compound	symmetry	case	method	remark	result	measured
Sc4SnSb2Se	I-42m	-	r2SCAN	-	elastic constant C11 44.77 GPa; elastic constant C12 45.62 GPa; elastic constant C13 43.85 GPa; elastic constant C33 54.43 GPa; elastic constant C44 6.14 GPa	-
I₂Sr₂Te	R-3m	-	r2SCAN+D3(BJ)	-	cell volume per atom 42.2 Å³ per atom	-
Ti₅Co₄Al intermetallic	P4/mmm	-	SevenNet-l3i5 (machine-learned potential)	-	enthalpy of formation -0.44 eV/atom	-
ZrSnSi2O8	I-4	-3% biaxial strain in the (001) plane	r2SCAN	-	cell volume per atom 9.6 Å³ per atom	-
C₂HfN₂Ti₃	Pmmm	ε_biax = -1% in the (001) plane	GFN1-xTB (tight binding)	-	E_strain 2.308 meV atom⁻¹; average of the two in-plane principal stresses (tension taken as positive) -4.317 GPa	-
Ti₂Au₂AlIn intermetallic	P-4m2	-	HSEsol+SOC	-	incompressibility 138 GPa	-
TaCu intermetallic	R-3m	-	AM05	-	electronic DOS in a window of about ±0.2 eV centered on the Fermi energy 0.762 states/eV per atom; average band velocity magnitude at E_F 5.396 10⁵ m/s	-
Al₃As₂B₃Sb₄	P3m1	ε_biax = -2.4% in the (0001) plane	AM05	-	cell volume per atom 20.9 Å³ per atom	-
Re₂STa₂Te₇	P3m1	using the V₂Re₂STe₇ cell parameters	rVV10	-	calculated E_gap 0.00 eV	-
BaSiCl6	Fm-3m	-	HSEsol+SOC	doubtful	hole effective mass (harmonic mean over directions) 2.828 m0	-
B₄C₄La	P-6m2	-	WC	-	calculated E_gap 0.00 eV	-
Cu₂CdO₄ (copper cadmium oxide)	I4₁/a	-	HSEsol	-	calculated min. direct gap 1.607 eV	-
Au₁₅AgSn₄ intermetallic	P4/mmm	-	HSE06	-	calculated E_gap 0.00 eV	-
Pb₂SnZnS₄ (lead tin zinc sulfide)	Pm	-	HSE06	-	calculated E_gap 1.92 eV	-
stannite-type Cu₂GeHgS₄	-	ε_biax = -2% in the (100) plane	SG4	doubtful: the gap is so narrow that the bands may be crossed or inverted	calculated E_gap 0.04 eV	unstrained Cu2GeHgS4 (high-temperature orthorhombic, Pmn21): band gap 1.6 eV
Hf2SnS2Se4	P3m1	at 3 GPa	OFR2	-	electron band mass 0.42 m0	-
Pt₅S₈Se₂	P-3m1	uniaxial [1-100] strain of +1%	HSE06+D3	-	⟨ε_⊥⟩ -0.587 %	-
Ga₂Ge₂S₅	P-3m1	ε_biax = -3.6% in the (0001) plane	rev-vdW-DF2	-	calculated E_gap 0.00 eV	-
Ga2Si2Se7	C2/m	-	PBEsol	-	enthalpy of formation -0.22 eV/atom	-
BaRhCoSn₂ intermetallic	P4/nmm	-	LDA	doubtful: it includes the strain energy of another functional's geometry	enthalpy of formation -0.37 eV/atom	-
NiAgSn₂ intermetallic	P2₁/m	-	LDA	-	electronic DOS in a window of about ±0.2 eV centered on the Fermi energy 0.377 states/eV per atom	-
BeHgZn₃Te₅ (beryllium mercury zinc telluride)	Imm2	-	PBEsol	-	enthalpy of formation -0.31 eV/atom	-
carbon bisulfide	P4₂/mnm	under an applied pressure of 1.5 GPa	rev-vdW-DF2	-	electron band mass 0.87 m0	-
CoCrRhSe4	Cm	spins up-up-down	r2SCAN	-	net magnetic moment μ 0.29 μB per atom	-